r2SCAN gives a (100)-oriented slab of MnCoSn4 (~10 Å thick, outermost Sn replaced by In) (remark: doubtful) a vacuum work function of 3.90 eV.
HSE06 gives the (101) face of Y5NiAu4 in P4/mmm (d_slab = 10.3 Å) a vacuum work function of 3.56 eV.
r2SCAN predicts that the (001) face of ScPtIn2 in Cmcm (d_slab = 3.8 Å) has a vacuum work function of 4.02 eV.
r²SCAN+rVV10 predicts that the (001) face of Rh2Ni3 in Immm (d_slab = 19.2 Å) has a vacuum work function of 4.68 eV.
PBEsol predicts that the (100) face of UNi2P2 in I4/mmm (d_slab = 7.4 Å) has a vacuum work function of 3.88 eV.
HSE06 gives the (010) surface of Au3AgSn2 in Cmcm (7.6 Å film) (remark: doubtful) a vacuum work function of 4.07 eV.
v2-sregTM gives a (11-20)-oriented slab of TiAuAl (~11 Å thick, outermost Al replaced by In) a vacuum work function of 4.53 eV.
PBEsol gives a (100)-oriented slab of Sc4Ga2O (~8 Å thick, indexed on the ordered crystal's axes, outermost Sc replaced by Lu) a vacuum work function of 3.27 eV.
PBEsol predicts that the (10-10) surface of Y2CuAl3 in P63/mmc (14.3 Å film) has a vacuum work function of 3.25 eV.
HSE06 predicts that a neutral missing tungsten atom in a sheet of NbWS2Te2 (36-atom host supercell) (remark: doubtful) has a vacuum work function of 5.18 eV.
PBEsol gives a (100) film of CrP2 (about 7 Å thick) a vacuum work function of 4.70 eV.
r2SCAN predicts that the (110) surface of Ti3Mo2Pt in P4/mmm (4.4 Å film) has a vacuum work function of 4.40 eV.
PBEsol predicts that the (010) face of ScAsTe in Pnma (d_slab = 9.7 Å) has a vacuum work function of 4.47 eV.
r2SCAN predicts that a (001)-oriented slab of Ti4CSb2 (~14 Å thick, indexed on the ordered crystal's axes, outermost Ti replaced by V) has a vacuum work function of 4.07 eV.
optB88-vdW gives the (11-20) face of LaTaSi3 in P63/mmc (d_slab = 12.4 Å) a vacuum work function of 4.55 eV.
PBEsol predicts that the (110) face of ordered TiTa0.5Nb0.5C2 in P4mm (d_slab = 6.6 Å) has a vacuum work function of 3.83 eV.
r2SCAN predicts that the (100) surface of UOS in P4/nmm (7.5 Å film) (remark: doubtful) has a vacuum work function of 4.03 eV.
HSE06 predicts that the (001) face of HfZr2C3 in I4/mmm (d_slab = 13.9 Å) has a vacuum work function of 4.09 eV.
rev-vdW-DF2 gives the (110) face of MoRh4 in I4/m (d_slab = 12.8 Å) a vacuum work function of 4.84 eV.
SOGGA gives the (110) face of VHfTaC3 in I4mm (d_slab = 4.4 Å) a vacuum work function of 3.37 eV.
HSE06 gives the (10-10) face of Pd6SiSb2 in P-62m (d_slab = 12.1 Å) a vacuum work function of 4.69 eV.
HISS predicts that the (110) face of Ta3Ag2 in I4/mmm (d_slab = 7.1 Å) has a vacuum work function of 4.62 eV.
HSE06 predicts that a (110)-oriented slab of Mg8La (≈14-Å-thick layer, film plane {100} in the underlying cubic frame, outermost Mg exchanged for Ca) has a vacuum work function of 3.14 eV.
HSE12 predicts that a (001)-oriented slab of Au3Ga2Al (thickness ≈ 10 Å, indexed as {001} in the underlying tetragonal cell, Cu substituted for the outermost Au) has a vacuum work function of 3.91 eV.
PBEsol predicts that the (0001) surface of C40 NbSi2 in P6222 (11.0 Å film) has a vacuum work function of 4.13 eV. In experiments on NbSi2 (P6222), the work function is 4.18 eV (298 K).
r²SCAN+rVV10 predicts that the (110) surface of Co3CuAl2 in P4mm (5.9 Å film) has a vacuum work function of 4.67 eV.
HSE06 predicts that the (110) surface of V5W4Ru in P4/mmm (8.6 Å film) has a vacuum work function of 4.87 eV.
PBEsol predicts that the (10-10) face of Mg3La3Au2In in P-62m (d_slab = 13.1 Å) has a vacuum work function of 2.90 eV.
r2SCAN gives the (10-10) face of Mg2Au4CuSn in R-3m (d_slab = 5.3 Å) a vacuum work function of 4.55 eV.
HSE06 gives the (100) face of TlInSe in C2/m (d_slab = 21.6 Å) a vacuum work function of 3.32 eV.
r2SCAN gives the (010) face of Ta5Pt in Cmmm (d_slab = 20.2 Å) a vacuum work function of 4.66 eV.
r2SCAN predicts that the (001) face of Co4Ni in Immm (d_slab = 12.2 Å) has a vacuum work function of 4.33 eV.